Computed values

Q: What does r2SCAN shifted to the HSE06 gap give for Tl2CaCdF6 [P4/mmm]?
A: The long-wavelength refractive index is 1.72, the electronic dielectric constant is 2.95, the index of refraction at 589 nm is 1.75, the double refraction at long wavelengths is 0.002, the optical anisotropy Δn (589 nm) is 0.002 and the νd is 36.

Q: What does r²SCAN give for Sc3BiP2 [P63/mmc, hexagonal]?
A: The elastic constant C11 is 129 GPa, the elastic constant C12 is 63.6 GPa, the elastic constant C13 is 65.2 GPa, the elastic constant C33 is 147 GPa and the elastic constant C44 is 69.2 GPa.

Q: What does r²SCAN give for ThCr2Si2-type PrNi2As2?
A: The plasma energy is 4.46 eV, the r.m.s. Fermi speed is 5.76 ×10⁵ m/s, the ρλ is 14.8 ×10⁻¹⁶ Ω m², the minimum unscreened plasma frequency is 4.17 eV, the plasma frequency along the direction where it is highest is 4.99 eV and the ρλ product along the best axis is 12.1 ×10⁻¹⁶ Ω m².

Q: What does r2SCAN+rVV10 give for CsZnScS3 [Cmcm]?
A: The nearest-neighbour Zn–S distance is 2.29 angstrom, the nearest-neighbour Sc–S distance is 2.61 angstrom and the nearest-neighbour Cs–S distance is 3.48 angstrom.

Task: estimate the r2SCAN+rVV10 result for Rb2Al2P2S9 [Pmn21, orthorhombic].
Answer: nearest-neighbour P–S distance 1.96 angstrom, nearest-neighbour Al–S distance 2.19 angstrom and nearest-neighbour Rb–S distance 3.39 angstrom

Q: What does r2SCAN+rVV10 give for CsKSn2O3 [R-3m, rhombohedral]?
A: The average QTAIM atomic volume of Cs is 34.3 Å3, the average QTAIM atomic volume of K is 21.9 Å3, the average QTAIM atomic volume of Sn is 29.5 Å3 and the average QTAIM atomic volume of O is 16.6 Å3.

Q: What does r²SCAN give for ZrNi2Al5 [I4/mmm, tetragonal]?
A: The E_form is -0.62 eV/atom.

Q: What does r²SCAN give for UAsS [P4/nmm]?
A: The imaginary part of the dielectric constant due to interband transitions at 0.5 eV is 24, the imaginary part of the dielectric constant due to interband transitions at 0.75 eV is 33, the imaginary part of the dielectric constant due to interband transitions at 1 eV is 27, the imaginary part of the dielectric constant due to interband transitions at 1.25 eV is 17, the imaginary part of the dielectric constant due to interband transitions at 1.5 eV is 13 and the imaginary part of the dielectric constant due to interband transitions at 2 eV is 6.4.

Task: estimate the r2SCAN shifted to the HSE06 gap result for Y3ZrO6 [R-3].
Answer: long-wavelength refractive index 2.72, electronic dielectric constant 7.39, double refraction at long wavelengths 1.354, optical anisotropy Δn (589 nm) 1.538, energy at which direct absorption first reaches 1 per micrometre 1.08 eV and theoretical excess of the optical onset over the energy gap 0.63 eV

Q: What does r²SCAN give for Mg5RhIr2 [Pbam]?
A: The average QTAIM atomic volume of Mg is 5.6 Å3, the average QTAIM atomic volume of Rh is 28.7 Å3 and the average QTAIM atomic volume of Ir is 34.9 Å3.

Q: What does r²SCAN give for Rb2SeF6 [P-3m1, trigonal]?
A: The elastic constant C11 is 53.6 GPa, the elastic constant C12 is 20.5 GPa, the elastic constant C13 is 17.4 GPa, the elastic constant C33 is 40.9 GPa, the elastic constant C44 is 13.9 GPa and the elastic constant C14 is -2.9 GPa.

Q: What does r2SCAN+rVV10 give for Ca2SCl2 [R-3m, rhombohedral]?
A: The electron DOS mass mde is 2.5 m0, the electron effective density of states (Nc) at 300 K is 1e+20 cm^-3, the E_CB2 − E_CB1 is 1.52 eV, the effective mass (holes) is 1.8 m0, the hole density-of-states effective mass is 4.2 m0 and the NV (300 K) is 2.1e+20 cm^-3.

Q: What does r2SCAN shifted to the HSE06 gap give for RaCu2O4 [I41/a]?
A: The refractive index for 589 nm light polarised normal to the c axis is 3.02 and the index of refraction for c-polarized light (589 nm) is 3.87.

Task: estimate the r2SCAN+U result for K2NaPuBr6 [P21/c, monoclinic].
Answer: energy separation between the spin-up and spin-down valence band maxima 1.14 eV and E_CBM(opposite spin) − E_CBM 1.71 eV

Q: What does r2SCAN+rVV10 give for C20H14CuN10O14S4 [P-1]?
A: The elastic constant C45 is 0.6 GPa, the elastic constant C46 is -2.2 GPa and the elastic constant C56 is -3.1 GPa.

Q: What does r²SCAN give for BiTiSe2 [P2/c, monoclinic]?
A: The ρλ product along the least favorable axis is 26.4 ×10⁻¹⁶ Ω m².

Task: estimate the r²SCAN result for Mg6PdCd2 [P-62m, hexagonal].
Answer: σ_abs/V for a small spherical nanoparticle in water at λ = 400–700 nm 8.7 μm²/μm³ and σ_abs/V for a small spherical nanoparticle in water at λ = 700–1350 nm 2.7 μm²/μm³

Q: What does r²SCAN give for Y3IrSn [Cmcm]?
A: The EFG Vzz (Sn) is -18.2 ×10²¹ V/m² and the ηQ(Sn) is 0.50.

Q: What does r²SCAN give for CrNiPt2 [I4/mmm]?
A: The imaginary part of the dielectric constant due to interband transitions at 3 eV is 16 and the imaginary part of the dielectric constant due to interband transitions at 5 eV is 6.4.

Task: estimate the r²SCAN result for Ca5Ag4Zn [P4/mmm, tetragonal].
Answer: g(EF) 0.81 per eV per atom

Task: estimate the r2SCAN+rVV10 result for Rb2Li2TiS4 [P42/mcm, tetragonal].
Answer: hole effective mass in the ab plane 1.5 m0 and hole mass parallel to the c-axis 1.1 m0

Task: estimate the r2SCAN+U+rVV10 shifted to the HSE06 gap result for NiFeCl6 [C2/m].
Answer: theoretical excess of the optical onset over the energy gap 0.71 eV, energy at which direct absorption first reaches 10 per micrometre 2.35 eV, α_dir(589 nm) 5.0 per μm and ideal solar conversion efficiency of a 0.5 micron thick PV cell without phonon-assisted absorption 14.0 %

Task: estimate the r2SCAN+rVV10 result for C24H16F4N2O4 [P-1].
Answer: average QTAIM atomic volume of C 9.4 Å3, average QTAIM atomic volume of H 5.5 Å3, average QTAIM atomic volume of O 18.0 Å3, average QTAIM atomic volume of N 13.5 Å3 and average QTAIM atomic volume of F 15.1 Å3

Task: estimate the r2SCAN+U result for Tl2PuI2Br4 [C2/m, monoclinic].
Answer: EFG Vzz (Tl) -3.04 ×10²¹ V/m², ηQ(Tl) 0.87, EFG Vzz (I) 17.1 ×10²¹ V/m², ηQ(I) 0.11, absolute value of the nuclear quadrupole coupling constant of iodine 285 MHz and I NQR frequency ν_NQR (highest line) 85.4 MHz

Q: What does r2SCAN + SOC give for Ra2SrF6 [Immm, orthorhombic]?
A: The spin-orbit-induced spin splitting in the valence band is 0.00 meV, the valence-band linear Rashba/Dresselhaus spin-splitting coefficient is 0.00 eV Å, the spin splitting of the conduction band is 0.00 meV and the CB spin-splitting coefficient α is 0.00 eV Å.

Q: What does r2SCAN+rVV10 give for Au3TaTe4 [P-43m, cubic]?
A: The theoretical V(∂Eg^dir/∂V) is 0.32 eV and the bulk modulus −V(∂P/∂V) is 32.4 GPa.

Q: What does r²SCAN give for Sr2Mg12Al7 [P-3, trigonal]?
A: The bandwidth of hyperbolic dispersion is 0.00 eV and the avg. Im ε_inter for λ from 800 to 2500 nm is 46.

Q: What does r²SCAN give for Sc2CS [P63/mmc, hexagonal]?
A: The σ_abs/V for a small spherical nanoparticle in water at λ = 400–700 nm is 12 μm²/μm³ and the σ_abs/V for a small spherical nanoparticle in water at λ = 700–1350 nm is 2.3 μm²/μm³.

Q: What does r2SCAN+rVV10 give for Tl3Bi2InSe6 [C2/m]?
A: The In 5s orbital occupancy per atom is 1.0, the barycentre of the filled part of the In 5s band referenced to the valence band edge Ev is -5.93 eV, the In 5p orbital occupancy per atom is 1.6, the Se 4p orbital occupancy per atom is 4.5 and the barycentre of the filled part of the Se 4p band referenced to the valence band edge Ev is -2.41 eV.

Task: estimate the r2SCAN+rVV10 result for C17H17ClN2O3 [P-1, triclinic].
Answer: effective mass of electrons 15.00 m0

Q: What does r2SCAN+rVV10 give for KNbOBr2Cl2 [C2]?
A: The Br 4p orbital occupancy per atom is 5.3, the barycentre of the filled part of the Br 4p band referenced to the valence band edge Ev is -1.14 eV, the Cl 3p orbital occupancy per atom is 5.4 and the barycentre of the filled part of the Cl 3p band referenced to the valence band edge Ev is -1.89 eV.

Task: estimate the HSE result for La3OsO8 [P-1].
Answer: maximum absolute site-projected moment within Os spheres 0.39 Bohr magnetons